First-principles data

With r²SCAN+rVV10//rev-vdW-DF2, we obtain for the reaction 5 Mo(C6H6)2(g) + 3 SiH3CH3(g) → Mo5Si3(s) + 21/2 C6H6(g) + 15/2 H2(g) (remark: this method missed its lab check, putting depositions too far uphill) a ΔE_rxn (electronic) of -8.25 eV, a ΔG at 200 °C with each gas at 1 bar of -15.02 eV, a ΔG at 300 °C with each gas at 1 bar of -16.29 eV and a ΔG at 400 °C with each gas at 1 bar of -17.58 eV.
Calculations on the reaction HfI4(g) + 5 SiHCl3(g) → HfSi(s) + 4 SiCl3I(g) + H2(g) + 3 HCl(g) with r²SCAN+rVV10//rev-vdW-DF2 (remark: this method missed its lab check, putting depositions too far uphill) yield a ΔE_rxn (electronic) of 3.48 eV, a ΔG at 200 °C with each gas at 1 bar of 2.40 eV, a ΔG at 300 °C with each gas at 1 bar of 2.19 eV and a ΔG at 400 °C with each gas at 1 bar of 1.98 eV.
With optB88-vdW//rev-vdW-DF2, we obtain for the reaction ScCp3(g) + SiH3N(CH3)2(g) → ScSi(s) + 3 CpH(g) + CH3NCH2(g) + 1/2 H2(g) (remark: this method missed its lab check, putting depositions too far uphill) a ΔE_rxn (electronic) of 3.07 eV, a ΔG at 200 °C with each gas at 1 bar of 1.14 eV, a ΔG at 300 °C with each gas at 1 bar of 0.76 eV and a ΔG at 400 °C with each gas at 1 bar of 0.39 eV.
Calculations on the reaction MoBr4(g) + 4 SiH3Cl(g) → MoSi2(s) + SiBr4(g) + SiCl4(g) + 6 H2(g) with optB88-vdW//rev-vdW-DF2 (remark: this method missed its lab check, putting depositions too far uphill) yield a ΔE_rxn (electronic) of -3.41 eV, a ΔG at 200 °C with each gas at 1 bar of -4.50 eV, a ΔG at 300 °C with each gas at 1 bar of -4.69 eV and a ΔG at 400 °C with each gas at 1 bar of -4.89 eV.
Calculations on the reaction 5 Ti(N(CH3)2)4(g) + 3/2 Si3H8(g) → Ti5Si3(s) + 20 CH3NCH2(g) + 13 H2(g) + 3/2 SiH4(g) with optB88-vdW//rev-vdW-DF2 (remark: this method missed its lab check, putting depositions too far uphill) yield a ΔE_rxn (electronic) of 27.10 eV, a ΔG at 200 °C with each gas at 1 bar of 5.42 eV, a ΔG at 300 °C with each gas at 1 bar of 1.64 eV and a ΔG at 400 °C with each gas at 1 bar of -2.17 eV.
With rev-vdW-DF2, we obtain for the reaction Mo(acac)3(g) + 3 BH3(g) → Mo(s) + 3 BH2OC(CH3)(CHC(CH3)(O))(g) + 3/2 H2(g) (acac: acetylacetonate) (remark: this method missed its lab check, putting depositions too far uphill) a ΔE_rxn (electronic) of -4.88 eV, a ΔG at 200 °C with each gas at 1 bar of -4.98 eV, a ΔG at 300 °C with each gas at 1 bar of -5.02 eV and a ΔG at 400 °C with each gas at 1 bar of -5.05 eV.
Calculations on the reaction Ru(hfac)2(CO)2(g) + Si2H6(g) → Ru(s) + 2 SiH3OC(CF3)(CHC(CF3)(O))(g) + 2 CO(g) (hfac: hexafluoroacetylacetonate) with rev-vdW-DF2 (remark: this method missed its lab check, putting depositions too far uphill) yield a ΔE_rxn (electronic) of 1.34 eV, a ΔG at 200 °C with each gas at 1 bar of -0.50 eV, a ΔG at 300 °C with each gas at 1 bar of -0.87 eV and a ΔG at 400 °C with each gas at 1 bar of -1.23 eV.
With rev-vdW-DF2, we obtain for the reaction WBr5(g) + 5/4 SiH4(g) → W(s) + 5/4 SiBr4(g) + 5/2 H2(g) (remark: this method missed its lab check, putting depositions too far uphill) a ΔE_rxn (electronic) of -2.83 eV, a ΔG at 200 °C with each gas at 1 bar of -3.55 eV, a ΔG at 300 °C with each gas at 1 bar of -3.68 eV and a ΔG at 400 °C with each gas at 1 bar of -3.81 eV.
Calculations on the reaction 2 Ni(CH2CHCH2)Cp(g) + 7 Al(C2H5)3(g) → Ni2Al3(s) + 2 Al(CH2CHCH2)(C2H5)2(g) + 2 AlCp(g) + 17 C2H4(g) + 17/2 H2(g) with RPBE//rev-vdW-DF2 (remark: this method missed its lab check, putting depositions too far uphill) yield a ΔE_rxn (electronic) of 10.61 eV, a ΔG at 200 °C with each gas at 1 bar of -4.24 eV, a ΔG at 300 °C with each gas at 1 bar of -6.84 eV and a ΔG at 400 °C with each gas at 1 bar of -9.41 eV.
Calculations on the reaction Ni(iPr-dad)2(g) + AlH3(N(CH3)3)(g) → NiAl(s) + 2 iPr-dad(g) + N(CH3)3(g) + 3/2 H2(g) (iPr-dad: 1,4-diisopropyl-1,4-diazabutadiene) with RPBE//rev-vdW-DF2 (remark: this method missed its lab check, putting depositions too far uphill) yield a ΔE_rxn (electronic) of -1.78 eV, a ΔG at 200 °C with each gas at 1 bar of -3.83 eV, a ΔG at 300 °C with each gas at 1 bar of -4.22 eV and a ΔG at 400 °C with each gas at 1 bar of -4.62 eV.
With r²SCAN+rVV10//rev-vdW-DF2, we obtain for the reaction Ir(acac)3(g) + 18 HCOOH(g) → Ir(s) + 33 CO(g) + 39/2 H2(g) + 9 H2O(g) (acac: acetylacetonate) (remark: this method missed its lab check, putting depositions too far uphill) a ΔE_rxn (electronic) of 41.44 eV, a ΔG at 200 °C with each gas at 1 bar of 6.52 eV, a ΔG at 300 °C with each gas at 1 bar of 0.49 eV and a ΔG at 400 °C with each gas at 1 bar of -5.55 eV.
With r²SCAN+rVV10//rev-vdW-DF2, we obtain for the reaction Co(acac)2(g) + 2 SiH3CH3(g) → CoSi2(s) + 8/5 CH2CCCCH2(g) + 4 CO(g) + 49/5 H2(g) (acac: acetylacetonate) (remark: this method missed its lab check, putting depositions too far uphill) a ΔE_rxn (electronic) of 13.98 eV, a ΔG at 200 °C with each gas at 1 bar of 4.08 eV, a ΔG at 300 °C with each gas at 1 bar of 2.42 eV and a ΔG at 400 °C with each gas at 1 bar of 0.73 eV.